Simulation summary

A La_Zr center in zirconium silicate (I41/amd) (charge +1, spin 1, about C1 symmetry, nucleus: Zr with 8 O at 2.05 to 2.31 Å, 2.11 Å from the atom with the most spin) was studied in r²SCAN on HSE06 geometries (remark: the defect's images may have set the spin's place; the isotropic part lacks core polarization; in a test radical the isotropic part was over 25% off the all-electron value), where its axial ⁹¹Zr hyperfine coupling b (A∥ = a + 2b) equals 0.21 MHz.
Within PBEsol on HSE06 geometries, a nearest-neighbor O_i–Cl_O pair in monoclinic zirconia (charge -2, spin 1/2, on the O site with 3 Zr at a mean 2.09 Å, about C1 symmetry, nucleus: Zr with 6 O at 2.11 to 2.28 Å and 1 Cl at 2.48 Å, with the most spin) (remark: hardly checked against measurements for such a metal; the orbital term is left out, and may be large; the isotropic part lacks core polarization) is found to have an axial ⁹¹Zr hyperfine coupling b (A∥ = a + 2b) of 9.12 MHz.
A nearest-neighbor N_O–Al_Hf pair in HZO (Pc) (polar orthorhombic phase, Hf and Zr in alternate (001) planes, charge +1, spin 1/2, on the O site with 2 Hf and 1 Zr at a mean 2.11 Å, about C1 symmetry, nucleus: Zr with 7 O at 2.04 to 2.30 Å, 3.08 Å from the atom with the most spin) was studied in r²SCAN on HSE06 geometries (remark: the isotropic part lacks core polarization; in a test radical the isotropic part was over 25% off the all-electron value), where its axial ⁹¹Zr hyperfine coupling b (A∥ = a + 2b) equals -2.41 MHz.